non-crystalline Al$_{0.68}$Hf$_{0.19}$Si$_{0.13}$O$_{1.66}$ / r2SCAN+rVV10 (remark: a learned potential made the glass) / glass-limit thermal conductivity at 300 K from Cahill's formula 1.2 W m-1 K-1 / Cahill minimum lattice thermal conductivity κ$_{min}$ at high temperature 1.4 W m-1 K-1 / compressional wave velocity 6.17 km s⁻¹ / shear wave speed 3.42 km s⁻¹
amorphous Ge49S51 / r2SCAN+rVV10 (remark: a learned potential made the glass; its conductivities tend to be high) / glass-limit thermal conductivity at 300 K from Cahill's formula 0.50 W m-1 K-1 / Cahill minimum lattice thermal conductivity κ$_{min}$ at high temperature 0.52 W m-1 K-1 / compressional wave velocity 3.54 km s⁻¹ / shear wave speed 2.03 km s⁻¹
non-crystalline In$_{0.41}$Sn$_{0.23}$Ga$_{0.19}$W$_{0.17}$O$_{1.87}$ / r2SCAN+rVV10 (remark: a learned potential made the glass) / glass-limit thermal conductivity at 300 K from Cahill's formula 0.87 W m-1 K-1 / Cahill minimum lattice thermal conductivity κ$_{min}$ at high temperature 0.96 W m-1 K-1 / compressional wave velocity 4.69 km s⁻¹ / shear wave speed 2.42 km s⁻¹
amorphous Ge5Te85Se10 / r2SCAN+rVV10 (remark: a learned potential made the glass; its conductivities tend to be high) / glass-limit thermal conductivity at 300 K from Cahill's formula 0.22 W m-1 K-1 / Cahill minimum lattice thermal conductivity κ$_{min}$ at high temperature 0.22 W m-1 K-1 / compressional wave velocity 2.13 km s⁻¹ / shear wave speed 1.12 km s⁻¹
non-crystalline Sn$_{0.61}$Ga$_{0.32}$Zn$_{0.07}$O$_{1.77}$ / r2SCAN+rVV10 (remark: a learned potential made the glass) / glass-limit thermal conductivity at 300 K from Cahill's formula 1.0 W m-1 K-1 / Cahill minimum lattice thermal conductivity κ$_{min}$ at high temperature 1.2 W m-1 K-1 / compressional wave velocity 5.49 km s⁻¹ / shear wave speed 2.83 km s⁻¹
amorphous Zn76Sn18Ga6 oxide / r2SCAN+rVV10 (remark: a learned potential made the glass) / glass-limit thermal conductivity at 300 K from Cahill's formula 0.95 W m-1 K-1 / Cahill minimum lattice thermal conductivity κ$_{min}$ at high temperature 1.1 W m-1 K-1 / compressional wave velocity 5.11 km s⁻¹ / shear wave speed 2.51 km s⁻¹
amorphous Ge35Se29Te22Sb14 / r2SCAN+rVV10 (remark: a learned potential made the glass; its conductivities tend to be high) / glass-limit thermal conductivity at 300 K from Cahill's formula 0.32 W m-1 K-1 / Cahill minimum lattice thermal conductivity κ$_{min}$ at high temperature 0.32 W m-1 K-1 / compressional wave velocity 2.61 km s⁻¹ / shear wave speed 1.44 km s⁻¹
non-crystalline silicon-hydrogen (55 at.% Si and 45 at.% H, 1.650 g/cm3) / r2SCAN+rVV10 (remark: a learned potential made the glass) / glass-limit thermal conductivity at 300 K from Cahill's formula 0.88 W m-1 K-1 / Cahill minimum lattice thermal conductivity κ$_{min}$ at high temperature 0.98 W m-1 K-1 / compressional wave velocity 5.21 km s⁻¹ / shear wave speed 3.01 km s⁻¹
amorphous In64Zn21Ga9Sn6 oxide / r2SCAN+rVV10 (remark: a learned potential made the glass) / glass-limit thermal conductivity at 300 K from Cahill's formula 0.92 W m-1 K-1 / Cahill minimum lattice thermal conductivity κ$_{min}$ at high temperature 1.0 W m-1 K-1 / compressional wave velocity 5.10 km s⁻¹ / shear wave speed 2.56 km s⁻¹
non-crystalline Hf$_{0.78}$Mg$_{0.22}$O$_{1.78}$ / r2SCAN+rVV10 (remark: a learned potential made the glass) / glass-limit thermal conductivity at 300 K from Cahill's formula 0.97 W m-1 K-1 / Cahill minimum lattice thermal conductivity κ$_{min}$ at high temperature 1.1 W m-1 K-1 / compressional wave velocity 5.05 km s⁻¹ / shear wave speed 2.63 km s⁻¹
non-crystalline Ti$_{0.62}$Mg$_{0.38}$O$_{1.62}$ / r2SCAN+rVV10 (remark: a learned potential made the glass) / glass-limit thermal conductivity at 300 K from Cahill's formula 1.3 W m-1 K-1 / Cahill minimum lattice thermal conductivity κ$_{min}$ at high temperature 1.6 W m-1 K-1 / compressional wave velocity 6.90 km s⁻¹ / shear wave speed 3.62 km s⁻¹
amorphous As40Te42Se18 / r2SCAN+rVV10 (remark: a learned potential made the glass; its conductivities tend to be high) / glass-limit thermal conductivity at 300 K from Cahill's formula 0.24 W m-1 K-1 / Cahill minimum lattice thermal conductivity κ$_{min}$ at high temperature 0.25 W m-1 K-1 / compressional wave velocity 2.16 km s⁻¹ / shear wave speed 1.15 km s⁻¹
non-crystalline Hf$_{0.44}$Zr$_{0.38}$Y$_{0.18}$O$_{1.91}$ / r2SCAN+rVV10 (remark: a learned potential made the glass) / glass-limit thermal conductivity at 300 K from Cahill's formula 0.98 W m-1 K-1 / Cahill minimum lattice thermal conductivity κ$_{min}$ at high temperature 1.1 W m-1 K-1 / compressional wave velocity 5.31 km s⁻¹ / shear wave speed 2.76 km s⁻¹
non-crystalline Zr$_{0.36}$Hf$_{0.35}$La$_{0.29}$O$_{1.86}$ / r2SCAN+rVV10 (remark: a learned potential made the glass) / glass-limit thermal conductivity at 300 K from Cahill's formula 0.87 W m-1 K-1 / Cahill minimum lattice thermal conductivity κ$_{min}$ at high temperature 0.97 W m-1 K-1 / compressional wave velocity 4.95 km s⁻¹ / shear wave speed 2.54 km s⁻¹
non-crystalline SiN (atomic ratio Si:N = 60:40, 2.467 g/cm3) / r2SCAN+rVV10 (remark: a learned potential made the glass) / glass-limit thermal conductivity at 300 K from Cahill's formula 1.3 W m-1 K-1 / Cahill minimum lattice thermal conductivity κ$_{min}$ at high temperature 1.7 W m-1 K-1 / compressional wave velocity 8.55 km s⁻¹ / shear wave speed 5.16 km s⁻¹
non-crystalline Ta$_{0.59}$Nb$_{0.22}$Zr$_{0.1}$Ga$_{0.09}$O$_{2.36}$ / r2SCAN+rVV10 (remark: a learned potential made the glass) / glass-limit thermal conductivity at 300 K from Cahill's formula 0.78 W m-1 K-1 / Cahill minimum lattice thermal conductivity κ$_{min}$ at high temperature 0.84 W m-1 K-1 / compressional wave velocity 4.13 km s⁻¹ / shear wave speed 2.33 km s⁻¹
non-crystalline Hf$_{0.56}$Si$_{0.29}$Sc$_{0.15}$O$_{1.93}$ / r2SCAN+rVV10 (remark: a learned potential made the glass) / glass-limit thermal conductivity at 300 K from Cahill's formula 0.94 W m-1 K-1 / Cahill minimum lattice thermal conductivity κ$_{min}$ at high temperature 1.0 W m-1 K-1 / compressional wave velocity 4.92 km s⁻¹ / shear wave speed 2.66 km s⁻¹
non-crystalline Si-N-B (30 at.% N and 29 at.% B, balance Si, 2.800 g/cm3) / r2SCAN+rVV10 (remark: a learned potential made the glass) / glass-limit thermal conductivity at 300 K from Cahill's formula 1.5 W m-1 K-1 / Cahill minimum lattice thermal conductivity κ$_{min}$ at high temperature 2.3 W m-1 K-1 / compressional wave velocity 9.60 km s⁻¹ / shear wave speed 5.41 km s⁻¹
amorphous Si oxynitride with 42% N / r2SCAN+rVV10 (remark: a learned potential made the glass; the cells have voids) / glass-limit thermal conductivity at 300 K from Cahill's formula 1.3 W m-1 K-1 / Cahill minimum lattice thermal conductivity κ$_{min}$ at high temperature 1.7 W m-1 K-1 / compressional wave velocity 7.70 km s⁻¹ / shear wave speed 4.43 km s⁻¹
non-crystalline Ti$_{0.38}$Zr$_{0.34}$Ta$_{0.28}$O$_{2.14}$ / r2SCAN+rVV10 (remark: a learned potential made the glass) / glass-limit thermal conductivity at 300 K from Cahill's formula 0.97 W m-1 K-1 / Cahill minimum lattice thermal conductivity κ$_{min}$ at high temperature 1.1 W m-1 K-1 / compressional wave velocity 5.17 km s⁻¹ / shear wave speed 2.69 km s⁻¹
non-crystalline Hf$_{0.52}$Zr$_{0.24}$Ta$_{0.15}$Al$_{0.09}$O$_{2.03}$ / r2SCAN+rVV10 (remark: a learned potential made the glass) / glass-limit thermal conductivity at 300 K from Cahill's formula 0.97 W m-1 K-1 / Cahill minimum lattice thermal conductivity κ$_{min}$ at high temperature 1.1 W m-1 K-1 / compressional wave velocity 5.02 km s⁻¹ / shear wave speed 2.68 km s⁻¹
non-crystalline Zn$_{0.75}$In$_{0.17}$Sn$_{0.08}$O$_{x}$ / r2SCAN+rVV10 (remark: a learned potential made the glass) / glass-limit thermal conductivity at 300 K from Cahill's formula 0.92 W m-1 K-1 / Cahill minimum lattice thermal conductivity κ$_{min}$ at high temperature 1.0 W m-1 K-1 / compressional wave velocity 5.06 km s⁻¹ / shear wave speed 2.45 km s⁻¹
non-crystalline In$_{0.7}$Mg$_{0.3}$O$_{1.35}$ / r2SCAN+rVV10 (remark: a learned potential made the glass) / glass-limit thermal conductivity at 300 K from Cahill's formula 0.95 W m-1 K-1 / Cahill minimum lattice thermal conductivity κ$_{min}$ at high temperature 1.1 W m-1 K-1 / compressional wave velocity 5.28 km s⁻¹ / shear wave speed 2.61 km s⁻¹
non-crystalline S$_{0.85}$In$_{0.1}$Ge$_{0.05}$ / r2SCAN+rVV10 (remark: a learned potential made the glass; its conductivities tend to be high) / glass-limit thermal conductivity at 300 K from Cahill's formula 0.35 W m-1 K-1 / Cahill minimum lattice thermal conductivity κ$_{min}$ at high temperature 0.36 W m-1 K-1 / compressional wave velocity 2.77 km s⁻¹ / shear wave speed 1.49 km s⁻¹